DFT results

Compound; Symmetry; Method; Result
Cs₃In₂Br₉; P6₃/mmc, No. 194; r2SCAN+rVV10; "vibrational free energy (50 K) 14 meV/atom; vibrational free energy (100 K) 4 meV/atom; vibrational free energy (200 K) -31 meV/atom; vibrational free energy (298 K) -78 meV/atom; vibrational free energy (600 K) -266 meV/atom; vibrational free energy (1000 K) -575 meV/atom"
scheelite SmVO₄; -; r²SCAN; "rms displacement at 298 K (Sm, c) 0.063 Å; rms displacement at 298 K (Sm, perpendicular to c) 0.069 Å; rms displacement at 298 K (V, c) 0.070 Å; rms displacement at 298 K (V, perpendicular to c) 0.060 Å; rms displacement at 298 K (O, c) 0.085 Å; rms displacement at 298 K (O, perpendicular to c) 0.085 Å"